Simulation summary

We ran PET-MAD-S 1.6 (machine-learned potential) on ZrTaNb4N6 (P-6m2) and found that its lowest optical phonon at the zone centre (negative if imaginary) is 74.84 cm⁻¹.
We ran SevenNet-l3i5 (machine-learned potential) on ZnLa₃O (Pm3̄m, cubic) and found that its bulk modulus is 54 GPa.
We ran PBEsol on Ni₂PdIn (P4/mmm, tetragonal) and found that its elastic constant C13 is 149.9 GPa, its elastic constant C33 is 207.0 GPa, its elastic constant C44 is 98.22 GPa, its largest spin moment on one atom is 0.295 μB, its Poisson's ratio (Hill average) is 0.334 and its longitudinal speed of sound in a polycrystal is 5.027 km/s.
When chalcopyrite MgSiAs2 (I-42d) is calculated with r²SCAN, the volume is 23.4 Å³ per atom.
We ran LDA on InGa₂BP₄ (R3m, rhombohedral) (-0.5% isotropic strain within the (0001) plane) and found that its energy relative to the unstrained cell is 0.549 meV/atom and its mean in-plane stress, positive in tension is -0.952 GPa.
We ran HSEsol on MnCr₂Te₄ (P1̄, triclinic) and found that its volume is 24.8 Å³ per atom.
We ran r²SCAN on CsK₂BiO₄ (I4̄2m, tetragonal) (pressure: 5 GPa) and found that its volume is 19.8 Å³ per atom.
We ran AM05 on Mg₃HgO₄ (P6̄m2, hexagonal) and found that its lowest optical phonon at the zone centre (negative if imaginary) is 38.31 cm⁻¹.